First-principles data

amorphous Si3N4 with 4.3 NH2 and 4.3 NH per nm², carrying the product of RuCpEt(CO)2 → RuC9H10O2* (with new covalent bonds), H2 adsorbed, A = 1.16 nm² per cell by r2SCAN+rVV10 (remark: one patch of a glass that a learned potential made; the reference surface relaxed to a lower form; the slab has a lower form) -> nearest molecule-to-surface H-H distance 2.50 Å, Q_Bader(adsorbate) -0.01 e